DFT results

RS-DDH gives Cd<sub>3</sub>BeS<sub>2</sub>Se<sub>2</sub> in R3m (+1% biaxial strain in the (10-10) plane, other dimensions held) a calculated minimum vertical band gap of 1.900 eV.